Computed values

PBEsol ΔSCF on r2SCAN+rVV10 geometries predicts that a Ru atom (in a molecule with no bond to the surface; bonded to 10 C) of intact adsorbed RuCp2 on hydroxylated (0001) surface of α-Al₂O₃ with a bridging OH density of 15.3 nm⁻² (adsorbate coverage of 0.73 per nm²) (remark: not checked against measurements; less sure for a transition metal in a compound) has a core-level Ru 3d5/2 binding-energy shift (relative to Ru bonded to 10 C in gaseous RuCp2) of -0.87 eV.